Computed values

1. Ru2Mg3O9 in P-1: r2SCAN with independent particles and HSE06's gap spread of the onset of absorption between polarisations 0.09 eV, electronic permittivity by independent particles 6.33, limiting solar efficiency of a film 30 nm thick 14.3 %, absorption coefficient at 589 nm 9.21 per μm
2. WBa2O5 in Pnma, gap: HSE06, wavelength: 589, thickness: 500: r2SCAN with independent particles and HSE06's gap spread of the onset of absorption between polarisations 0.08 eV, absorption coefficient at 589 nm 0.00 per μm, limiting solar efficiency of a film 500 nm thick 0.0 %, electronic permittivity by independent particles 4.28, Abbe number 29.4
3. Ti2SnO6 in P-31m, gap: G0W0, wavelength: 800, thickness: 500: r2SCAN+rVV10 with independent particles and G0W0's gap spread of the onset of absorption between polarisations 0.01 eV, absorption coefficient at 800 nm 0.00 per μm, limiting solar efficiency of a film 500 nm thick 0.0 %, electronic permittivity by independent particles 5.05, Abbe number 22.5
4. NpCuSe2 in P21/c: r2SCAN with independent particles and HSE06's gap spread of the onset of absorption between polarisations 0.11 eV, electronic permittivity by independent particles 10.03, limiting solar efficiency of a film 30 nm thick 13.4 %, absorption coefficient at 589 nm 20.99 per μm
5. AlCu2BSe4 in I-4, gap: HSE06, wavelength: 800, thickness: 500: r2SCAN with independent particles and HSE06's gap spread of the onset of absorption between polarisations 0.15 eV, absorption coefficient at 800 nm 0.00 per μm, limiting solar efficiency of a film 500 nm thick 7.0 %, electronic permittivity by independent particles 7.05
6. Cu3ScSe3 in R-3, gap: HSE06, wavelength: 589, thickness: 500: r2SCAN with independent particles and HSE06's gap spread of the onset of absorption between polarisations 0.13 eV, absorption coefficient at 589 nm 9.85 per μm, limiting solar efficiency of a film 500 nm thick 20.3 %, electronic permittivity by independent particles 9.96
7. CrIn3O6 in Ia-3, gap: own, wavelength: 589, thickness: 500: r2SCAN+U with independent particles and r2SCAN+U's gap spread of the onset of absorption between polarisations 0.00 eV, absorption coefficient at 589 nm 0.00 per μm, limiting solar efficiency of a film 500 nm thick 4.4 %, electronic permittivity by independent particles 4.54
8. cadmium diarsenide (CdAs2) in I4122: r2SCAN+D4 with independent particles and HSE06's gap spread of the onset of absorption between polarisations 0.25 eV, limiting solar efficiency of a film 500 nm thick 13.9 %, electronic permittivity by independent particles 12.15, absorption coefficient at 589 nm 9.98 per μm; vs measured: electronic permittivity = 10 (high-frequency reflectivity)
9. AlTa2O6 in P42/mnm, gap: HSE06, wavelength: 589, thickness: 500: r2SCAN with independent particles and HSE06's gap spread of the onset of absorption between polarisations 0.07 eV, absorption coefficient at 589 nm 8.60 per μm, limiting solar efficiency of a film 500 nm thick 27.7 %, electronic permittivity by independent particles 5.79
10. zirconium nickel stannide half-Heusler: r2SCAN+rVV10 with independent particles and HSE06's gap spread of the onset of absorption between polarisations 0.00 eV, electronic permittivity by independent particles 19.16, absorption coefficient at 589 nm 48.21 per μm
11. CaMoO3 in Pnma: r2SCAN+U with independent particles and r2SCAN+U's gap spread of the onset of absorption between polarisations 0.13 eV, electronic permittivity by independent particles 6.12, absorption coefficient at 589 nm 20.45 per μm, limiting solar efficiency of a film 50 nm thick 10.1 %
12. Fe9O10 in P-1, gap: own, wavelength: 633, thickness: 200: r2SCAN+U with independent particles and r2SCAN+U's gap spread of the onset of absorption between polarisations 1.16 eV, absorption coefficient at 633 nm 4.55 per μm, limiting solar efficiency of a film 200 nm thick 22.8 %, electronic permittivity by independent particles 5.75